HSE06 hybrid DFT run on CaRhP (I41md), (100) surface, 8.2 Å film finished: calculated band gap = 0.00 eV
vdW-DF2 run on Sn2FeY6 (P-62m) finished: density of states N(E) averaged over approximately EF ± 0.2 eV = 0.844 states/eV per atom, spin polarization P close to the Fermi level = -3.93 %, largest on-site spin moment = 1.593 Bohr magnetons
r2SCAN meta-GGA run on PtRh2Mg (P4/mmm), Pb(Mg) center, site fraction 1/8 finished: density of states N(E) averaged over approximately EF ± 0.4 eV = 0.809 states/eV per atom
HSE06 hybrid DFT run on MgIrZn (I4mm), (110) surface, 4.4 Å film finished: density of states N(E) averaged over approximately EF ± 0.2 eV = 0.502 states/eV per atom
SCAN run on K2CdGeSe4 (I-42m) (remark: doubtful: it includes the strain energy of another functional's geometry) finished: formation energy = -0.93 eV/atom
r2SCAN meta-GGA run on CuCdAlS3 (Cm), neutral S vacancy (next to 2 Al, 1 Cd and 1 Cu), 36-atom cell finished: mean radial shift ⟨Δr⟩ of the defect's first neighbours (negative if inward) = -0.133 angstrom, largest displacement of a host atom = 0.947 angstrom
SevenNet-0 (machine-learned potential) run on (101) ZnRh5 surface (P4/mmm), 10.5 Å thick film finished: surface formation energy = 1.83 J/m^2
HSE06 hybrid DFT run on (11-20) AuPd2Si4 surface (R-3m), 9.7 Å thick film finished: density of states N(E) averaged over approximately EF ± 0.2 eV = 0.293 states/eV per atom
MACE-MPA-0 (machine-learned potential) run on Al3Fe4 (I4/mmm) finished: elastic modulus C44 = 105.4 GPa, Voigt-Reuss-Hill Poisson ratio ν_VRH = 0.280, polycrystalline longitudinal elastic wave velocity vl = 6.104 km s⁻¹, transverse elastic wave velocity in the polycrystal = 3.373 km s⁻¹, Debye temperature ΘD from the average sound velocity = 480.2 K
r2SCAN meta-GGA run on (101) Pd5Pt4Ge4 surface (I4/m), 11.1 Å thick film finished: surface formation energy = 1.27 J/m^2
r2SCAN meta-GGA run on AlCu2Hf (P6_3/mmc) finished: cell parameter a = 4.173 angstrom, c-axis lattice parameter = 7.933 angstrom
DFT (PBEsol) run on VGeSb, thin film exposing the (100) face, approximately 7 Å thick, indexed in the unit cell of the ordered structure finished: calculated band gap = 0.00 eV